Computed values

Compound & Case & Theory & Remark & Surface energy [J/m2] \\
\hline
marcasite-type FeP$_2$ & (0 1 0) face, 16.8 Å film & LAK & doubtful: it includes the strain energy of another functional's geometry & 1.51 \\